| formula | space group | case | functional | remark | result |
|---|---|---|---|---|---|
| monoclinic BaWTeO5F2 | P2_1/c, monoclinic | (110) surface plane | DFT-r2SCAN | perhaps lowered by a distortion | surface energy 0.43 J/m2 |
| hexagonal Y5Ge3 | P6_3/mcm, hexagonal | (0001) surface plane | the study of a molecule's splitting in DFT (r2SCAN, on a path from the gas that only a learned potential relaxed) | on (0001) | E_a(H2(g) dissociative adsorption, r2SCAN) 0 eV |
| triclinic ScTi9N9 | P-1, triclinic | - | DFT-r2SCAN | - | F adsorption energy (r2SCAN) -1.876 eV |
| monoclinic AgGaTeS | Cc, monoclinic | - | derived from HSE06, and from the study of doping limits (r2SCAN, against HSE06's band edges) | - | energy difference between the n-type and p-type doping limits 1.18 eV |